{"formula": "MgCu2SiSe4", "sg": "Pmn21, #31", "case": "Pd substituting for Cu, 1-in-8 replacement", "xc": "r2SCAN+rVV10", "total magnetization of the cell [Bohr magnetons]": 1, "highest spin magnetic moment among all atomic sites [Bohr magnetons]": 0.417}
{"formula": "Zn7S6Te", "sg": "R3m, #160", "case": "neutral Te-on-Zn antisite (site 2 of 7), 42-atom simulation cell", "xc": "GGA-PBEsol", "remark": "doubtful", "total magnetization of the cell [Bohr magnetons]": 0.162, "highest spin magnetic moment among all atomic sites [Bohr magnetons]": 0.041}
{"formula": "post-perovskite MgGeO3", "sg": "Cmcm", "case": "Ru substituting for Ge, 1 in 6", "xc": "r2SCAN+rVV10", "total magnetization of the cell [Bohr magnetons]": 2}
{"formula": "Y2Sc3InN6", "sg": "Pm, #6", "case": "neutral Sc monovacancy (site 1 of 3), 24-atom simulation cell", "xc": "PBEsol+SOC", "remark": "doubtful: the moment doesn't fit the electron count, so bands are partly filled on this k-mesh", "total magnetization of the cell [Bohr magnetons]": 0.763, "highest spin magnetic moment among all atomic sites [Bohr magnetons]": 0.174, "largest magnitude of the atomic orbital moment μ_L [Bohr magnetons]": 0.003}
{"formula": "RuTlTeO6", "sg": "P312, #149", "case": "neutral interstitial He atom, 27-atom simulation cell", "xc": "HSE", "total magnetization of the cell [Bohr magnetons]": 3.155, "highest spin magnetic moment among all atomic sites [Bohr magnetons]": 1.154}
{"formula": "Y2PbTe4", "sg": "P-1, #2", "case": "neutral Te monovacancy (4-fold site), 35-atom simulation cell", "xc": "DFT-LDA", "total magnetization of the cell [Bohr magnetons]": 0.000, "highest spin magnetic moment among all atomic sites [Bohr magnetons]": 0.000}
{"formula": "SrY2Te4", "sg": "P2/m, #10", "case": "neutral Y monovacancy (site 2 of 2), 28-atom simulation cell", "xc": "r²SCAN", "remark": "doubtful: the moment doesn't fit the electron count, so bands are partly filled on this k-mesh", "total magnetization of the cell [Bohr magnetons]": 1.779, "highest spin magnetic moment among all atomic sites [Bohr magnetons]": 0.199}
{"formula": "MgCdZn2O4", "sg": "I-4", "case": "As substituting for O, 1 in 16", "xc": "DFT-LDA", "remark": "doubtful", "total magnetization of the cell [Bohr magnetons]": 0.332, "highest spin magnetic moment among all atomic sites [Bohr magnetons]": 0.173}
{"formula": "Ba2AlTaO6", "sg": "R-3m, #166", "case": "Cd substituting for Al (site 1 of 2), 1-in-4 replacement", "xc": "GGA-PBEsol", "total magnetization of the cell [Bohr magnetons]": 0.955, "highest spin magnetic moment among all atomic sites [Bohr magnetons]": 0.133}
{"formula": "zinc-blende BN", "case": "Hg substituting for B, 1-in-27 replacement", "xc": "GGA-PBEsol", "remark": "doubtful: the moment doesn't fit the electron count, so bands are partly filled on this k-mesh", "total magnetization of the cell [Bohr magnetons]": 0.540, "highest spin magnetic moment among all atomic sites [Bohr magnetons]": 0.092}
{"formula": "Li5CrCl8", "sg": "Cmmm, #65", "case": "neutral Li monovacancy (site 2 of 2), 28-atom simulation cell", "xc": "optB88-vdW+U", "total magnetization of the cell [Bohr magnetons]": 5, "highest spin magnetic moment among all atomic sites [Bohr magnetons]": 3.042}
{"formula": "Lu4Hf3O12", "sg": "P-1, #2", "case": "P substituting for O (site 6 of 6), 1-in-24 replacement", "xc": "EV93", "total magnetization of the cell [Bohr magnetons]": 0.996, "highest spin magnetic moment among all atomic sites [Bohr magnetons]": 0.319}
{"formula": "AsS2", "sg": "P21", "case": "Ru substituting for S (site 8 of 8), 1 in 16", "xc": "DFT-LDA", "remark": "doubtful", "total magnetization of the cell [Bohr magnetons]": 0.162, "highest spin magnetic moment among all atomic sites [Bohr magnetons]": 0.184}
{"formula": "InGaNAs", "sg": "Pmc21", "case": "Si substituting for N, 1 in 8", "xc": "DFT-LDA", "remark": "doubtful: the moment doesn't fit the electron count, so bands are partly filled on this k-mesh", "total magnetization of the cell [Bohr magnetons]": 0.551, "highest spin magnetic moment among all atomic sites [Bohr magnetons]": 0.147}
{"formula": "ordered In0.8Ga0.2N", "sg": "I-4, #82", "case": "Si substituting for N (next to 4 In), 1-in-15 replacement", "xc": "r²SCAN", "total magnetization of the cell [Bohr magnetons]": 1.074, "highest spin magnetic moment among all atomic sites [Bohr magnetons]": 0.255}
{"formula": "ZrMoO5", "sg": "C2/c, #15", "case": "H substituting for O (site 2 of 3), 1-in-20 replacement", "xc": "r²SCAN", "total magnetization of the cell [Bohr magnetons]": 1}
{"formula": "In2Ga2Al3Sb7", "sg": "P1", "case": "neutral In vacancy (site 1 of 2), 28-atom cell", "xc": "GGA-PBEsol", "remark": "doubtful", "total magnetization of the cell [Bohr magnetons]": 0.221, "highest spin magnetic moment among all atomic sites [Bohr magnetons]": 0.041}
{"formula": "L12 Pd3Sn", "sg": "Pm-3m, #221", "case": "Ru substituting for Sn, 1-in-8 replacement", "xc": "MS1", "remark": "doubtful: the moment doesn't fit the electron count, so bands are partly filled on this k-mesh", "total magnetization of the cell [Bohr magnetons]": 5.172, "highest spin magnetic moment among all atomic sites [Bohr magnetons]": 2.474}
{"formula": "4H-Ge", "sg": "P63/mmc", "case": "Ir substituting for Ge (site 2 of 2), 1 in 32", "xc": "optB88-vdW", "remark": "doubtful", "total magnetization of the cell [Bohr magnetons]": 0.206, "highest spin magnetic moment among all atomic sites [Bohr magnetons]": 0.065}
{"formula": "Al10Ge2O19", "sg": "Cmc21, #36", "case": "F substituting for O (site 15 of 15), 1-in-38 replacement", "xc": "DFT-LDA", "remark": "doubtful", "total magnetization of the cell [Bohr magnetons]": 0.001, "highest spin magnetic moment among all atomic sites [Bohr magnetons]": 0.000}
{"formula": "Ni2GeO4", "sg": "Fd-3m", "case": "Ta substituting for Ni, 1 in 8", "xc": "r²SCAN", "total magnetization of the cell [Bohr magnetons]": 13, "highest spin magnetic moment among all atomic sites [Bohr magnetons]": 1.632}
{"formula": "V2O5", "sg": "P21/c, #14", "case": "N substituting for O (site 3 of 3), N doping level: 10%", "xc": "vdW-DF2", "total magnetization of the cell [Bohr magnetons]": 1, "highest spin magnetic moment among all atomic sites [Bohr magnetons]": 0.734}
{"formula": "ordered Sc0.5Al0.5N", "sg": "P3m1, #156", "case": "Ge substituting for Al (site 1 of 2), 1-in-8 replacement", "xc": "DFT-LDA", "remark": "doubtful", "total magnetization of the cell [Bohr magnetons]": 0.440, "highest spin magnetic moment among all atomic sites [Bohr magnetons]": 0.064}
{"formula": "Zn2TiO4", "sg": "Fd-3m, #227", "case": "Li substituting for Zn, 1-in-8 replacement", "xc": "r²SCAN", "remark": "doubtful: the moment doesn't fit the electron count, so bands are partly filled on this k-mesh", "total magnetization of the cell [Bohr magnetons]": 0.774, "highest spin magnetic moment among all atomic sites [Bohr magnetons]": 0.055}
{"formula": "SrCa2TeO6", "sg": "R-3, #148", "case": "H substituting for O, 1-in-18 replacement", "xc": "r2SCAN+D3(BJ)-ATM", "total magnetization of the cell [Bohr magnetons]": 1, "highest spin magnetic moment among all atomic sites [Bohr magnetons]": 0.140}
{"formula": "LiH3N3C3O3Cl", "sg": "R3m", "case": "neutral H vacancy, 28-atom cell", "xc": "r²SCAN", "total magnetization of the cell [Bohr magnetons]": 1, "highest spin magnetic moment among all atomic sites [Bohr magnetons]": 0.436}
{"formula": "As2Se3", "sg": "C2/m", "case": "Re substituting for As (6-fold site), 1 in 12", "xc": "rVV10", "total magnetization of the cell [Bohr magnetons]": 2, "highest spin magnetic moment among all atomic sites [Bohr magnetons]": 1.216}
{"formula": "Al2Te2ClI", "sg": "Cm, #8", "case": "Ti substituting for Al (next to 1 Cl), 1-in-12 replacement", "xc": "PBEsol+SOC", "total magnetization of the cell [Bohr magnetons]": 1.001, "highest spin magnetic moment among all atomic sites [Bohr magnetons]": 0.859, "largest magnitude of the atomic orbital moment μ_L [Bohr magnetons]": 0.007}
{"formula": "PtS", "sg": "P42/mmc, #131", "case": "Sn substituting for S, 1-in-16 replacement", "xc": "SCAN+rVV10", "remark": "doubtful: the moment doesn't fit the electron count, so bands are partly filled on this k-mesh", "total magnetization of the cell [Bohr magnetons]": 1.525, "highest spin magnetic moment among all atomic sites [Bohr magnetons]": 0.188}
{"formula": "KZn2BO3Br2", "sg": "R32, #155", "case": "Sb substituting for Zn, 1-in-14 replacement", "xc": "r2SCAN+D3(BJ)-ATM", "total magnetization of the cell [Bohr magnetons]": 1, "highest spin magnetic moment among all atomic sites [Bohr magnetons]": 0.202}
{"formula": "cubic BAs", "sg": "F-43m, #216", "case": "Ni substituting for B, 1-in-27 replacement", "xc": "mBJ", "remark": "doubtful", "total magnetization of the cell [Bohr magnetons]": 0.185, "highest spin magnetic moment among all atomic sites [Bohr magnetons]": 0.091}
{"formula": "BaTa2O6", "sg": "P-31m, #162", "case": "Ru substituting for Ta, Ru doping level: 25%", "xc": "GGA-PBEsol", "total magnetization of the cell [Bohr magnetons]": 3, "highest spin magnetic moment among all atomic sites [Bohr magnetons]": 1.969}